Q: What does r²SCAN give for an Ir atom inserted into amorphous HfO₂ (charge state +3, averaged over the lowest-energy site in each cell) (remark: this method missed its lab check; a learned potential made the glass)?
A: The nearest-neighbor distance of Ir is 2.02 Å.

Q: What does r²SCAN give for an Ir atom inserted into amorphous SiO₂ (charge state 0, averaged over the lowest-energy site in each cell) (remark: this method missed its lab check; a learned potential made the glass)?
A: The nearest-neighbor distance of Ir is 1.91 Å.